We ran binary-encounter-Bethe (BEB) theory on Hartree-Fock orbitals with an ωB97M-V threshold on gaseous SiPhF2 (name: difluoro(phenyl)silicon) (remark: not checked against measurements) and found that its total electron-impact ionization cross section at 70 eV is 15.8 Å², its total electron-impact ionization cross section at 100 eV is 15.8 Å², its total electron-impact ionization cross section at 200 eV is 13.0 Å², its total electron-impact ionization cross section at 500 eV is 7.85 Å² and its total electron-impact ionization cross section at 1000 eV is 4.82 Å². When gaseous Hf(tBu)Cl3 (name: (tert-butyl)trichlorohafnium) is calculated with binary-encounter-Bethe (BEB) theory on Hartree-Fock orbitals with an ωB97M-V threshold (remark: not checked against measurements; Hartree-Fock's electronic state may differ from DFT's), the total electron-impact ionization cross section at 70 eV is 22.9 Å², the total electron-impact ionization cross section at 100 eV is 22.2 Å², the total electron-impact ionization cross section at 200 eV is 17.5 Å², the total electron-impact ionization cross section at 500 eV is 10.2 Å² and the total electron-impact ionization cross section at 1000 eV is 6.14 Å². We ran binary-encounter-Bethe (BEB) theory on Hartree-Fock orbitals with an ωB97M-V threshold on gaseous GeMe3Et (name: ethyltrimethylgermane) (remark: not checked against measurements) and found that its total electron-impact ionization cross section at 70 eV is 17.9 Å², its total electron-impact ionization cross section at 100 eV is 17.2 Å², its total electron-impact ionization cross section at 200 eV is 13.4 Å², its total electron-impact ionization cross section at 500 eV is 7.71 Å² and its total electron-impact ionization cross section at 1000 eV is 4.64 Å². When gaseous CH2Br (name: bromomethyl radical) is calculated with binary-encounter-Bethe (BEB) theory on Hartree-Fock orbitals with an ωB97M-V threshold (remark: not checked against measurements), the total electron-impact ionization cross section at 70 eV is 6.72 Å², the total electron-impact ionization cross section at 100 eV is 6.36 Å², the total electron-impact ionization cross section at 200 eV is 4.85 Å², the total electron-impact ionization cross section at 500 eV is 2.75 Å² and the total electron-impact ionization cross section at 1000 eV is 1.64 Å². We ran binary-encounter-Bethe (BEB) theory on Hartree-Fock orbitals with an ωB97M-V threshold on gaseous Ni(EtCp)F (name: (ethylcyclopentadienyl)fluoronickel) (remark: not checked against measurements; its ionization threshold is unsure; Hartree-Fock's electronic state may differ from DFT's) and found that its total electron-impact ionization cross section at 70 eV is 17.7 Å², its total electron-impact ionization cross section at 100 eV is 17.8 Å², its total electron-impact ionization cross section at 200 eV is 15.0 Å², its total electron-impact ionization cross section at 500 eV is 9.36 Å² and its total electron-impact ionization cross section at 1000 eV is 5.84 Å². When gaseous PH2(OSiMe3) (name: (trimethylsiloxy)phosphine) is calculated with binary-encounter-Bethe (BEB) theory on Hartree-Fock orbitals with an ωB97M-V threshold (remark: not checked against measurements), the total electron-impact ionization cross section at 70 eV is 16.7 Å², the total electron-impact ionization cross section at 100 eV is 16.2 Å², the total electron-impact ionization cross section at 200 eV is 12.7 Å², the total electron-impact ionization cross section at 500 eV is 7.40 Å² and the total electron-impact ionization cross section at 1000 eV is 4.46 Å². We ran binary-encounter-Bethe (BEB) theory on Hartree-Fock orbitals with an ωB97M-V threshold on gaseous CuCl(thf) (name: chloro(tetrahydrofuran)copper) (remark: not checked against measurements; its ionization threshold is unsure; Hartree-Fock's electronic state may differ from DFT's) and found that its total electron-impact ionization cross section at 70 eV is 16.6 Å², its total electron-impact ionization cross section at 100 eV is 16.7 Å², its total electron-impact ionization cross section at 200 eV is 14.2 Å², its total electron-impact ionization cross section at 500 eV is 9.00 Å² and its total electron-impact ionization cross section at 1000 eV is 5.66 Å². We ran binary-encounter-Bethe (BEB) theory on Hartree-Fock orbitals with an ωB97M-V threshold on gaseous Ru(C2Me2)(CO)3 (name: (2-butyne)tricarbonylruthenium) (remark: not checked against measurements; Hartree-Fock's electronic state may differ from DFT's) and found that its total electron-impact ionization cross section at 70 eV is 21.7 Å², its total electron-impact ionization cross section at 100 eV is 21.8 Å², its total electron-impact ionization cross section at 200 eV is 18.0 Å², its total electron-impact ionization cross section at 500 eV is 11.0 Å² and its total electron-impact ionization cross section at 1000 eV is 6.74 Å². When gaseous SiF(OMe)2 (name: fluorodimethoxosilicon) is calculated with binary-encounter-Bethe (BEB) theory on Hartree-Fock orbitals with an ωB97M-V threshold (remark: not checked against measurements), the total electron-impact ionization cross section at 70 eV is 11.2 Å², the total electron-impact ionization cross section at 100 eV is 11.4 Å², the total electron-impact ionization cross section at 200 eV is 9.65 Å², the total electron-impact ionization cross section at 500 eV is 5.95 Å² and the total electron-impact ionization cross section at 1000 eV is 3.68 Å². When gaseous Hf(OMe)3(SMe) (name: (methanethiolato)trimethoxohafnium) is calculated with binary-encounter-Bethe (BEB) theory on Hartree-Fock orbitals with an ωB97M-V threshold (remark: not checked against measurements; Hartree-Fock's electronic state may differ from DFT's), the total electron-impact ionization cross section at 70 eV is 23.0 Å², the total electron-impact ionization cross section at 100 eV is 22.6 Å², the total electron-impact ionization cross section at 200 eV is 18.3 Å², the total electron-impact ionization cross section at 500 eV is 10.9 Å² and the total electron-impact ionization cross section at 1000 eV is 6.67 Å². We ran binary-encounter-Bethe (BEB) theory on Hartree-Fock orbitals with an ωB97M-V threshold on gaseous ZrCl3(NHtBu) (name: (tert-butylamido)trichlorozirconium) (remark: not checked against measurements; Hartree-Fock's electronic state may differ from DFT's) and found that its total electron-impact ionization cross section at 70 eV is 24.6 Å², its total electron-impact ionization cross section at 100 eV is 24.0 Å², its total electron-impact ionization cross section at 200 eV is 19.1 Å², its total electron-impact ionization cross section at 500 eV is 11.2 Å² and its total electron-impact ionization cross section at 1000 eV is 6.76 Å². We ran binary-encounter-Bethe (BEB) theory on Hartree-Fock orbitals with an ωB97M-V threshold on gaseous GaFI (name: fluoroiodogallium) (remark: not checked against measurements) and found that its total electron-impact ionization cross section at 70 eV is 8.61 Å², its total electron-impact ionization cross section at 100 eV is 8.25 Å², its total electron-impact ionization cross section at 200 eV is 6.58 Å², its total electron-impact ionization cross section at 500 eV is 4.03 Å² and its total electron-impact ionization cross section at 1000 eV is 2.52 Å². We ran binary-encounter-Bethe (BEB) theory on Hartree-Fock orbitals with an ωB97M-V threshold on gaseous SiMe3(SH) (name: trimethyl(sulfanyl)silane) (remark: not checked against measurements) and found that its total electron-impact ionization cross section at 70 eV is 15.8 Å², its total electron-impact ionization cross section at 100 eV is 15.1 Å², its total electron-impact ionization cross section at 200 eV is 11.6 Å², its total electron-impact ionization cross section at 500 eV is 6.61 Å² and its total electron-impact ionization cross section at 1000 eV is 3.96 Å². When gaseous WOCl (name: chlorooxotungsten) is calculated with binary-encounter-Bethe (BEB) theory on Hartree-Fock orbitals with an ωB97M-V threshold (remark: not checked against measurements; Hartree-Fock's electronic state may differ from DFT's), the total electron-impact ionization cross section at 70 eV is 8.73 Å², the total electron-impact ionization cross section at 100 eV is 8.58 Å², the total electron-impact ionization cross section at 200 eV is 6.94 Å², the total electron-impact ionization cross section at 500 eV is 4.15 Å² and the total electron-impact ionization cross section at 1000 eV is 2.54 Å². We ran binary-encounter-Bethe (BEB) theory on Hartree-Fock orbitals with an ωB97M-V threshold on gaseous RhCl (name: rhodium monochloride) (remark: not checked against measurements; Hartree-Fock's electronic state may differ from DFT's) and found that its total electron-impact ionization cross section at 70 eV is 9.35 Å², its total electron-impact ionization cross section at 100 eV is 9.06 Å², its total electron-impact ionization cross section at 200 eV is 7.24 Å², its total electron-impact ionization cross section at 500 eV is 4.31 Å² and its total electron-impact ionization cross section at 1000 eV is 2.63 Å². When gaseous IrBr(CO)3 (name: bromotricarbonyliridium) is calculated with binary-encounter-Bethe (BEB) theory on Hartree-Fock orbitals with an ωB97M-V threshold (remark: not checked against measurements; Hartree-Fock's electronic state may differ from DFT's), the total electron-impact ionization cross section at 70 eV is 16.4 Å², the total electron-impact ionization cross section at 100 eV is 16.4 Å², the total electron-impact ionization cross section at 200 eV is 13.5 Å², the total electron-impact ionization cross section at 500 eV is 8.21 Å² and the total electron-impact ionization cross section at 1000 eV is 5.05 Å². When gaseous RuCpCl(CO) (name: carbonylchloro(cyclopentadienyl)ruthenium) is calculated with binary-encounter-Bethe (BEB) theory on Hartree-Fock orbitals with an ωB97M-V threshold (remark: not checked against measurements; Hartree-Fock's electronic state may differ from DFT's), the total electron-impact ionization cross section at 70 eV is 20.6 Å², the total electron-impact ionization cross section at 100 eV is 20.4 Å², the total electron-impact ionization cross section at 200 eV is 16.6 Å², the total electron-impact ionization cross section at 500 eV is 9.90 Å² and the total electron-impact ionization cross section at 1000 eV is 6.05 Å². We ran binary-encounter-Bethe (BEB) theory on Hartree-Fock orbitals with an ωB97M-V threshold on gaseous AsH2(NEtMe) (name: (ethylmethylamino)arsine) (remark: not checked against measurements) and found that its total electron-impact ionization cross section at 70 eV is 15.0 Å², its total electron-impact ionization cross section at 100 eV is 14.4 Å², its total electron-impact ionization cross section at 200 eV is 11.2 Å², its total electron-impact ionization cross section at 500 eV is 6.50 Å² and its total electron-impact ionization cross section at 1000 eV is 3.91 Å². We ran binary-encounter-Bethe (BEB) theory on Hartree-Fock orbitals with an ωB97M-V threshold on gaseous ReCl (name: rhenium monochloride) (remark: not checked against measurements; its ionization threshold is unsure; Hartree-Fock's electronic state may differ from DFT's; a ground state's spin is unsure) and found that its total electron-impact ionization cross section at 70 eV is 8.41 Å², its total electron-impact ionization cross section at 100 eV is 8.01 Å², its total electron-impact ionization cross section at 200 eV is 6.22 Å², its total electron-impact ionization cross section at 500 eV is 3.62 Å² and its total electron-impact ionization cross section at 1000 eV is 2.19 Å². We ran binary-encounter-Bethe (BEB) theory on Hartree-Fock orbitals with an ωB97M-V threshold on gaseous CHClBr (name: bromochloromethyl radical) (remark: not checked against measurements) and found that its total electron-impact ionization cross section at 70 eV is 9.16 Å², its total electron-impact ionization cross section at 100 eV is 8.75 Å², its total electron-impact ionization cross section at 200 eV is 6.72 Å², its total electron-impact ionization cross section at 500 eV is 3.84 Å² and its total electron-impact ionization cross section at 1000 eV is 2.30 Å². When gaseous AlMe2I (name: iododimethylaluminium) is calculated with binary-encounter-Bethe (BEB) theory on Hartree-Fock orbitals with an ωB97M-V threshold (remark: not checked against measurements), the total electron-impact ionization cross section at 70 eV is 14.1 Å², the total electron-impact ionization cross section at 100 eV is 13.1 Å², the total electron-impact ionization cross section at 200 eV is 9.81 Å², the total electron-impact ionization cross section at 500 eV is 5.49 Å² and the total electron-impact ionization cross section at 1000 eV is 3.26 Å². When gaseous IrH2Cl (name: chlorodihydridoiridium) is calculated with binary-encounter-Bethe (BEB) theory on Hartree-Fock orbitals with an ωB97M-V threshold (remark: not checked against measurements; Hartree-Fock's electronic state may differ from DFT's), the total electron-impact ionization cross section at 70 eV is 10.4 Å², the total electron-impact ionization cross section at 100 eV is 10.1 Å², the total electron-impact ionization cross section at 200 eV is 7.94 Å², the total electron-impact ionization cross section at 500 eV is 4.65 Å² and the total electron-impact ionization cross section at 1000 eV is 2.82 Å². When gaseous SeHBr (name: bromohydridoselenium) is calculated with binary-encounter-Bethe (BEB) theory on Hartree-Fock orbitals with an ωB97M-V threshold (remark: not checked against measurements), the total electron-impact ionization cross section at 70 eV is 8.53 Å², the total electron-impact ionization cross section at 100 eV is 7.91 Å², the total electron-impact ionization cross section at 200 eV is 5.84 Å², the total electron-impact ionization cross section at 500 eV is 3.24 Å² and the total electron-impact ionization cross section at 1000 eV is 1.91 Å². We ran binary-encounter-Bethe (BEB) theory on Hartree-Fock orbitals with an ωB97M-V threshold on gaseous AlF(NH2)2 (name: diamidofluoroaluminium) (remark: not checked against measurements) and found that its total electron-impact ionization cross section at 70 eV is 8.22 Å², its total electron-impact ionization cross section at 100 eV is 8.24 Å², its total electron-impact ionization cross section at 200 eV is 6.83 Å², its total electron-impact ionization cross section at 500 eV is 4.16 Å² and its total electron-impact ionization cross section at 1000 eV is 2.56 Å².